crystal, symmetry, method, bulk modulus K [GPa]
TiIn3, #139, r2SCAN, 83
HfZrW4, #216, r2SCAN, 227
Y2Se2S, #71, r2SCAN, 49
Cu2MgGeTe4, #82, r2SCAN+rVV10, 52
Cs6Ni5F16, Cmce, r2SCAN, 35
FePt8, I4/mmm, r2SCAN, 261
Sc2CoAgSn2, P3m1, r2SCAN+rVV10, 85
PbSc2Te4, #10, r2SCAN, 39
La3Ag11, #71, r2SCAN+rVV10, 82
Sc3V2Si3, #193, r2SCAN, 101
CuMg14HgO16, Pmmm, r2SCAN+U, 163
Mn3Co3Ga2, Pmmm, r2SCAN, 103